Calculated properties

monoclinic Tl2ZrSe3 [#11], (010) facet, thickness t = 4.0 Å; HSE06; computed smallest direct gap: 2.649 eV
trigonal Mg2Ti4CN [#164]; PBEsol; C33: 200.1 GPa; C44: 35.72 GPa; Hill-averaged Poisson ratio: 0.259; polycrystalline longitudinal sound velocity: 7.120 km/s; transverse wave speed cT in a polycrystalline solid: 4.063 km/s; Debye temperature from elastic constants: 548.0 K
hexagonal Sr3PdSn3Bi2 [#189], (10-10) facet, thickness t = 21.2 Å; r²SCAN+SOC; computed band gap Eg: 0.00 eV
inverse Heusler Mn2CoGa, Cu_Mn (next to 4 Co and 4 Mn), 1 out of 16; PBEsol+DMFT; long-time d-shell moment in the paramagnet (maximum over sites): 2.631 Bohr magnetons; largest instantaneous d-electron local moment: 3.019 Bohr magnetons
NbMo4 [Fmmm], (010) surface, 6.7 Å film; HISS; WF: 4.83 eV
monoclinic TiSn2Pt2Se10 [#12]; r²SCAN+D3(BJ); lattice parameter along the a axis: 32.31 Å; lattice parameter b: 3.733 Å; cell length c: 5.923 Å; density ρ: 6.811 g/cm3; ⟨dNN⟩: 2.557 Å; angle β between the conventional lattice vectors a and c: 90.10 deg
orthorhombic SrGa2O4 [#40], F_O (site 1 of 3), 1 out of 24; r²SCAN+D3(BJ)-ATM; substitution energy: 1.25 eV
AsSe2 [C2], sheet, 1 layer; rVV10; cleaving energy: 0.39 J/m²